Calculations on Cd2Hg2ZnS5 [I-4m2] (-1.5% biaxial strain in the (001) plane) with DFT (PBEsol) yield a frequency of the lowest Γ-point optical mode (negative values denote imaginary frequencies) of 25.64 cm^-1.
Calculations on Ta2CuRuNi2Ga2 [C222] with hybrid DFT (HSE06) yield a calculated band gap of 0.00 eV.
With mTASK, we obtain for RbAgH2Br4 [I222] (remark: doubtful) a harmonic mean of the directional hole effective masses of 3.019 m_0.
With WC, we obtain for Cd4 Mg1 S1 Se4 [Imm2, #44] an effective mass of electrons of 0.10 m_0.
With DFT (PBEsol), we obtain for perovskite potassium magnesium fluoride [Pm-3m, #221] a calculated band gap of 7.13 eV.
Calculations on C1 Mg1 Sc1 Zr2 [P4/mmm, #123] with PET-OMAD-S (machine-learned potential) yield a frequency of the lowest Γ-point optical mode (negative values denote imaginary frequencies) of 145.7 cm^-1.
With hybrid DFT (HSE06), we obtain for Co1 In2 Y1 [Cmcm, #63] (remark: without LO-TO splitting) a highest Γ-point phonon frequency of 210 cm^-1.
Calculations on Be1 Li1 P1 [F-43m, #216] with r2SCAN+D3(BJ) yield an effective mass of electrons of 0.30 m_0.
With PET-OMAD-S (machine-learned potential), we obtain for Au1 Ge1 Y2 [Amm2, #38] an average volume per atom of 22.9 Å³/atom.
Calculations on Ba3 La3 O9 Y1 [R3, #146] with r2SCAN+D3(BJ) (remark: doubtful: it includes the strain energy of another functional's geometry) yield a mixing energy relative to Ba3Y4O9 and Ba3La4O9 in the R3 structure of 18.35 meV/atom.
With DFT (r2SCAN), we obtain for Cd2 S2 Se1 Zn1 [Imm2, #44] a frequency of the lowest Γ-point optical mode (negative values denote imaginary frequencies) of 52.78 cm^-1, a κl,avg (300 K) of 9.171 W/(m K) and an isotropic average of the lattice thermal conductivity tensor at 300 K in the absence of isotopic disorder of 9.480 W/(m K).
Calculations on Li2 Mg1 Pb1 S1 Se3 [P1, #1] with DFT (r2SCAN) yield a total (electronic + ionic) dielectric constant of 8.9.